Simulation summary

InS (indium(II) sulfide) (P6̄m2, #187) by r2SCANh -> theoretical smallest direct gap 1.782 eV; vs experiment: InS (β, orthorhombic): smallest direct gap = 2.58 eV
Fe7Ga (Fm-3m) by MS-B86bl (remark: doubtful: it includes the strain energy of another functional's geometry) -> formation energy 0.0 eV/atom